ferroelectric LiTaO3 (space group R3c), interstitial Co by DFT (r2SCAN) (remark: this charge state isn't settled) → distance from the Co atom to its nearest neighbour, O (charge +6) 1.84 Å, distance from the Co atom to its nearest neighbour, O (charge +5) 1.85 Å
YAG (Y3Al5O12) (space group Ia-3d), Co on Y's site by DD-RSH-CAM (remark: this charge state isn't settled) → distance from the Co atom to its nearest neighbour, O (charge +4) 1.86 Å, displacement of the Co atom from the lattice site (charge +4) 0.76 Å